formula, system, method, remark, "standard deviation of the whole ESR pattern from In, Ga and H hyperfine splittings [mT]", "standard deviation of the whole ESR pattern from In, Ga and H hyperfine splittings (without the nucleus that adds most) [mT]", participation ratio of the spin (as a share of a cell of about 170 atoms)
amorphous InGaZnO4 (cooled at 270 K/ps), "O vacancy (charge +1; the missing O was bonded to 2 In and 1 Ga; nearest metals Ga at 2.0 Å, In at 2.3 Å, In at 2.6 Å, Zn at 2.8 Å and In at 3.1 Å)", HSE06 on r2SCAN geometries, not checked against measurements; a learned potential made the glass; this form is never the stable one in HSE06, 112.5, 44.2, 0.074